Simulation summary

When HfPtSi [F-43m] (on the lattice of TiPtSi) is calculated with LDA, the calculated minimum direct band gap is 2.162 eV.
When hexagonal magnesium diboride is calculated with PBEsol (remark: without LO-TO splitting), the highest-frequency Γ mode without LO–TO splitting is 692 cm⁻¹.
We ran PBE+D3(BJ) on W2Se3Te [Imm2] and found that its enthalpy of formation is -0.42 eV/atom.
When α-silicon nitride (+2.4% biaxial strain in the (11-20) plane, other dimensions held) is calculated with GFN1-xTB (tight binding) (remark: doubtful), the orientationally averaged effective hole mass (harmonic average) is 2.436 mₑ.
When BaSrZrSnO6 [P4_2/mmc] is calculated with PBEsol, the average high-frequency dielectric constant is 4.513, the long-wavelength index of refraction (isotropic average) is 2.124 and the double refraction (ne − no) is 0.001.
We ran PBE on GaAl4P5 [Imm2] (+1% uniaxial strain along [010]) and found that its average electron effective mass is 0.35 mₑ.
We ran r2SCAN on a two-dimensional structure of Bi2InSbS6 (remark: doubtful) and found that its ionisation energy is 6.07 eV.
When Fe2Pt3Ni [P2/m] (+3% shear strain between [001] and [010]) is calculated with EAM (force field), the energy difference ΔE with respect to the unstrained lattice is 1.994 meV atom⁻¹ and the τ is 1.671 GPa.
We ran PBEsol on vanadium dioxide (VO2) [P2_1/c] (on the lattice of HfO2) and found that its magnetic moment is 0.33 μB/atom.
We ran WC on diiron carbide (Fe2C) [Pnnm] (no spin) and found that its density of states within about 0.2 eV of the Fermi energy is 1.785 states/eV per atom.
We ran PET-OMat-S+D3(BJ) (machine-learned potential) on InS [P-6m2] and found that its c44 is 11.49 GPa.
We ran rigid-ion Morse (force field) on SnSi3O8 [C2/m] (C2/m order) and found that its total-energy difference E − E(ordered P2/m) is -0.278 meV atom⁻¹.